DFT results

crystal  space group  system  functional  remark  result
NiSi (nickel monosilicide)  Pnma  potassium diffusion via vacancies, Si-site species + V_Si pair, cell setting with b < a < c  r²SCAN  this method missed its lab check; an upper bound  activation energy of diffusion at a fixed vacancy concentration 0.18 eV
Ti2AlC  P6_3/mmc  nitrogen hopping between interstitial positions, along the fastest axis, parallel to the (001) plane, NH3 and H2 partial pressures of 1 bar each, dilute-solution approximation, compound formation neglected  RPBE + harmonic transition-state theory on rescaled r2SCAN geometries and vibrations  not checked against measurements; reaching this path from the most stable site may cost more; beyond the dilute limit, so only a formal value  log10 of the permeability in atoms/(m s) (100 °C) 11.4; log10 of the permeability in atoms/(m s) (400 °C) 17.0; log10 of the permeability in atoms/(m s) (800 °C) 19.8
w-aluminium nitride  -  zinc–oxygen defect pair (Zn_Al–O_N), charge +1, spin 1/2, about Cs symmetry, nucleus: Zn with 3 N at 1.92 to 2.13 Å and 1 O at 2.15 Å, part of the defect, 2.13 Å from the atom with the most spin  DD-PBE0 on HSE06 geometries  the isotropic part lacks core polarization  isotropic ⁶⁷Zn hyperfine coupling a -78.2 MHz; axial ⁶⁷Zn hyperfine coupling b (A∥ = a + 2b) 9.43 MHz
aqueous Si-Br bond hydrolysis in the halogen-etched Si model cluster Si(SiH3)3-Br  -  associative reaction in pure water with 4 more waters included explicitly  LC-ωPBE-D3(BJ)/SMD//B3LYP-D4  this method missed its lab check  Gibbs energy of the reactant complex relative to the separated reactants (25 °C) 26.6 kJ/mol; Gibbs energy of the intermediate relative to the separated reactants (adduct, 25 °C) 13.9 kJ/mol; Gibbs energy of the product complex relative to the separated reactants (25 °C) -5.7 kJ/mol
amorphous In-Ga-Zn-O (In:Ga:Zn = 1:1:2)  -  Ga atom (bonded to 4 O; 3.18 Å from the defect) at interstitial H (charge +1; as a hydroxyl; nearest metals Zn at 2.3 Å, Zn at 2.4 Å, Ga at 2.8 Å, Zn at 3.1 Å and Ga at 3.2 Å)  r²SCAN  such values missed their lab check; a learned potential made the glass  quadrupole coupling C_Q of ⁷¹Ga 20.1 MHz; field-gradient asymmetry η 0.42
HfO2 (hafnium(IV) oxide)  Pca2_1  oxygen interstitial (O_i), total spin moment of 0 μB in the +2 charge state and 1 μB in the +1 charge state, with a metastable structure in the +2 charge state  r²SCAN  one charge is never the lowest (negative U); one vibration describes it poorly; one charge would lose its carrier to a band; from an extrapolated curve; such values missed their lab check  Huang Rhys factor (charge +2, from the geometry of charge +1) 22
migration of W along a Σ3 [1-10](112) symmetric tilt grain boundary in fcc-Ir  -  -  r²SCAN  this method missed its lab check  migration barrier of the pair of substitutional W and a vacancy on Ir sites (along [1-10]) 2.07 eV; migration barrier of the pair of substitutional W and a vacancy on Ir sites (along [11-1]) 2.21 eV
α-cristobalite SiO2(101) surface with a single-silanol density of 4.9 nm⁻²  -  reaction O-Ni(C5H5)* + HCOOH → O-Ni(O2CH)* + CpH (co-reactant's ligand exchange; following O-H* + NiCp2 → O-Ni(C5H5)* + CpH; the grafted Ni is bonded to one O of the surface), cell cross-section 1.63 nm² parallel to the surface  r2SCAN+rVV10  -  zero-point correction to the activation barrier (from the adsorbed state) -0.14 eV; zero-point correction to the transition-state energy (relative to the separated reactants) -0.09 eV; zero-point correction to the adsorption energy before reaction 0.05 eV; zero-point correction to the reaction energy (from the separated reactants to the separated products) -0.03 eV
ordered Ga0.875Al0.125As  F-43m  selenium incorporated on the arsenic sublattice (Se_As), ordered alloy, 16e, first shell 1 Al and 3 Ga at 2.45 Å on average, optimal growth conditions for the defect, Δμ_Se = -1.45 eV, Δμ_As = -0.9 eV (elemental reference)  r2SCAN with HSE06 band edges + a hydrogenic model with r2SCAN's band mass  not checked against measurements  formation energy with Fermi level at valence band top (charge 0) 1.13 eV
H interstitial in amorphous In-Hf-O (In:Hf = 5:1)  -  sample #5, 155 atoms  r²SCAN  a learned potential made the glass; not checked against measurements; the RPA puts such levels lower in energy  transition level below conduction band (+1/-1, between each charge's most stable site, counting only the hydride at -1) -0.95 eV; transition level below conduction band (+1/-1, between each charge's most stable site) -0.75 eV
zinc-blende Si0.5Ge0.5  -  hydrogen–vacancy defect pair (H_i–V_Ge), ordered compound, not a random alloy, M_tot(q = -1) = 0 μB, M_tot(q = -2) = 1 μB  DD-r2SCAN  the same atoms are lower as another defect; the spin is unsure; such barriers missed their lab check, and real ones can be far lower  classical capture barrier from the configuration-coordinate curves (electron capture at charge -1) 0.00 eV; Marcus capture barrier (electron capture at charge -1) 0.00 eV; Marcus capture barrier (hole capture at charge -2) 0.92 eV
diamond-cubic germanium  -  technetium at a substitutional site (Tc_Ge), minimum-energy configuration at every charge state  r²SCAN  one charge would lose its carrier to a band  transition level above valence band (0/-1) -0.07 eV; pressure coefficient of the transition level's height above the valence band (0/-1) -7 meV/GPa; pressure coefficient of the transition level's depth below the conduction band (0/-1) 53 meV/GPa
hydrolytic cleavage of the hafnium–oxygen bond of the HfO2 model compound Hf(OH)F2-OHf(OH)3 by H2O in an aqueous medium  -  hydrolysis pathway, in pure water, 3 extra water molecules treated explicitly  PBE0-D3(BJ)/SMD//B3LYP-D4  this method missed its lab check; the change with temperature is unreliable; the metal has fewer neighbors than in many solids, so may react far more easily than its film; the metal may hold too few waters; ωB97M-V's barriers on metals are below measured ones; forms with a further bridge, which can be much lower, were left out  log10 of the Eyring rate per bond in s⁻¹ (80 °C, in pure water) 4.6; log10 of the Eyring rate per bond in s⁻¹ (160 °C, in pure water) 6.0
amorphous In-Ga-Zn oxide (In:Ga:Zn = 3:1:1)  -  In atom (bonded to 5 O at 2.03 to 2.35 Å) (the lower in coupling of 2 such), defect-free, quenched sample 7  r²SCAN  such values missed their lab check, which had only other elements; a learned potential made the glass  quadrupole coupling C_Q of ¹¹⁵In -249 MHz; field-gradient asymmetry η 0.21
CdTe (F-43m) at a substitutional Cl doping level of 4.5×10²⁰ cm⁻³ (Te-site dopant fraction x = 3.12%)  -  periodic dopant array, charge state q = 0, cell fixed to the undoped r2SCAN+rVV10 lattice, no SOC  r²SCAN  the same calculation in HSE06 missed its lab check  calculated change in the band gap on doping (between the host-like band edges) -0.083 eV
the gas-phase protolysis Rh(CH2CHCH2)3 + CH3CH2OH → Rh(CH2CHCH2)2(CH3CH2O) + CH3CHCH2  -  -  r2SCAN-D4//ωB97X-D3(BJ)  the same calculation in ωB97M-V missed its lab check on activation energies; the saddle lies below the separated products  activation enthalpy at 298 K (from separated reactants, singlet path) 25.1 kJ/mol
parallel bilayer of GaSe-type AlS midway between AbbA BccB and AbbA CaaC stacking  -  stacking sequence read from the bottom up, capital letters denote anions  rev-vdW-DF2  not checked against measurements  energy relative to AbbA BccB stacking 12.40 meV per unit cell; interlayer spacing between the facing atomic planes 3.272 Å
HfSiO4 (hafnium(IV) silicate)  I4_1/amd  lanthanum–boron defect pair (La_Hf–B_Si), charge -1, Cs symmetry, local vibrational mode: the 2nd highest of 2, mostly of atoms other than the defect's B, in a phonon gap  r²SCAN  its lab check passed, but had no case like this; may lie within the host's longitudinal optical band  harmonic wavenumber 698 cm-1; harmonic wavenumber (¹⁰B in place of ¹¹B at the defect's B) 701 cm-1
NbSi2 (niobium disilicide)  P6_222  unsupported nanowire of diameter 0.59 nm with its axis along [2-1-10], made, 9-atom Nb3Si6 repeat unit, axial transport at 300 K  RPBE on rescaled r2SCAN geometries  not checked against measurements; partly reconstructed from the ideal cut; functionals differ widely on its moments  ballistic conductance 2.78 G₀; ballistic conductance per cross-sectional area 0.774 ×10¹⁵ S/m²; ratio to the bulk's ballistic conductance per area 2.19; ratio to the bulk's conductivity (at the same constant relaxation time) 1.88
hydrolysis of Si(OH)3–GeH3 (a cluster mimicking SiGe) at the Si–Ge bond promoted by NH3(aq)  -  3 added explicit waters, c(etchant) = 1 mol/L, along the associative path  r2SCAN-D4/SMD//B3LYP-D4  this method missed its lab check  Gibbs energy of the product complex relative to the separated reactants (25 °C) -76.0 kJ/mol
O_i near the a-ZrO2/a-Al2O3 interface  -  2.7 Å deep in the a-ZrO2 layer measured from interface 1, with bonds to 1 Al and 1 O when charged +2, and to 3 Al when charged -2  HISS  one site in one model; includes a wider rearrangement of the stack; the defect moves or rebonds away from this site; its depth differs with its charge; the same calculation in HSE06 missed its lab check  transition level above valence band of amorphous ZrO2 (+1/0) 1.47 eV
α-Al2O3  R-3c  Pb on Al's site, net spin 0 μB at charge +1 and 1 μB at charge 0  r2SCAN + one-dimensional multiphonon theory with HSE06 coupling  other routes probably dominate; such values missed their lab check badly, and real capture can be far faster  direct multiphonon capture cross-section at 300 K (electron capture at charge +1) 9.7e-21 cm²
an In vacancy near the interface of pseudomorphic In0.5Ga0.5As on InP(001)  -  6.7 Å into the InP from interface 1, at a site bonded to 4 P  HSE06  one site in one model; the defect moves or rebonds away from this site  net spin moment (charge state -1) 0.00 μB; shortest distance across the vacancy, P-P (charge state -1) 2.26 Å
Si (elemental silicon)  Fd-3m  Ge interstitial at the Lomer dislocation, Burgers vector 1/2⟨110⟩, line along ⟨110⟩, glide plane (001), core structure: 5/7 ring, one defect per 15.4 Å of line  r²SCAN  the crystal between the cell's cores is strongly sheared  distance from Ge to its nearest atom (in the bulk, charge +2) 2.49 Å; Löwdin charge of Ge (in the bulk, charge +2) 0.24 e